First-principles data

Task: estimate the GGA-PBEsol result for Ir5Ni2Si2Ge2 [P3m1].
Answer: volume per atom 13.8 Å^3/atom

Q: What does GGA-PBEsol give for BaMg2Hg3O6 [C2/m]?
A: The formation energy per atom is -1.56 eV per atom.